DFT results

- RbK2CeI6 (R3): r²SCAN+U saturation magnetization 0.023 T
- Na₃VBr₆ (C2): r²SCAN+U+rVV10 saturation magnetization 0.084 T
- TiVMnFe (P4mm): r²SCAN saturation magnetization 0.23 T, spin polarisation at the Fermi level -5 %
- EuBi₃V₄O₁₆ (P4̄m2): r²SCAN saturation magnetization 0.20 T
- Sr₃NiIrO₆ (R3̄c): r²SCAN+U saturation magnetization 0.078 T
- CuC₁₀N₂H₆I₄Br₂ (P1̄): r²SCAN+rVV10 saturation magnetization 0.027 T
- KEu₂I₅ (P2₁/c): r²SCAN+rVV10 saturation magnetization 0.53 T
- NaAg2SbBr8 (P2/m): r²SCAN+rVV10 saturation magnetization 0.021 T, spin polarisation at the Fermi level -30 %
- Cs₆RuF₁₂ (R3̄): r²SCAN saturation magnetization 0.086 T, spin polarisation at the Fermi level -100 %
- TiVRuAl (F4̄3m): r²SCAN saturation magnetization 0.52 T, spin polarisation at the Fermi level 23 %
- CoNiRh (Imm2): r²SCAN saturation magnetization 1.20 T, spin polarisation at the Fermi level -66 %
- Rb₄Pa₃Si₄O₁₇ (C2/m): r²SCAN saturation magnetization 0.024 T, spin polarisation at the Fermi level 100 %
- LaYSi (P4/nmm): r²SCAN saturation magnetization 0.23 T, spin polarisation at the Fermi level 9 %
- Ni5Si (C2/m): r²SCAN saturation magnetization 0.32 T, spin polarisation at the Fermi level -52 %
- TiV₂Pd (Ama2): r²SCAN saturation magnetization 0.004 T, spin polarisation at the Fermi level 9 %
- Ta₃O₈ (Pmma): r²SCAN saturation magnetization 0.079 T, spin polarisation at the Fermi level -87 %
- AcGaNpO₆ (P312): r²SCAN+U saturation magnetization 0.087 T
- Na₅Am₃O₈ (R3̄m): r²SCAN saturation magnetization 0.83 T, spin polarisation at the Fermi level 100 %
- Fe₂IrZn (P4/mmm): r²SCAN saturation magnetization 1.45 T, spin polarisation at the Fermi level -30 %
- Sc5Sb3N (P63/mcm): r²SCAN saturation magnetization 0.057 T, spin polarisation at the Fermi level 21 %
- Cs₃NaPu₂Br₉ (P3̄m1): r²SCAN+rVV10 saturation magnetization 0.23 T, spin polarisation at the Fermi level 100 %
- Cs₂AgPuBr₆ (P3̄m1): r²SCAN+rVV10 saturation magnetization 0.17 T
- K₃GdCl₆ (R3̄): r²SCAN+rVV10 saturation magnetization 0.25 T
- La₄MgZn₅ (P4/mmm): r²SCAN saturation magnetization 0.005 T, spin polarisation at the Fermi level -4 %
- Mn₂IrO₆ (Pnnm): r²SCAN+U saturation magnetization 0.63 T, spin polarisation at the Fermi level 92 %
- BaHfRuO₆ (P312): r²SCAN saturation magnetization 0.17 T
- Na₂UNp₂S₆ (C2/m): r²SCAN+rVV10 saturation magnetization 0.42 T
- Zr₂Cr₄Co₃C₃ (C2/c): r²SCAN saturation magnetization 0.76 T, spin polarisation at the Fermi level 3 %
- Np₂ClF₆ (Immm): r²SCAN saturation magnetization 0.58 T, spin polarisation at the Fermi level 100 %
- ZrNiRuIn (F-43m): r²SCAN saturation magnetization 0.14 T, spin polarisation at the Fermi level 4 %
- K2CePu2S6 (C2/m): r²SCAN+rVV10 saturation magnetization 0.36 T, spin polarisation at the Fermi level 100 %
- LiCe₅Te₈ (C2): r²SCAN+rVV10 saturation magnetization 0.027 T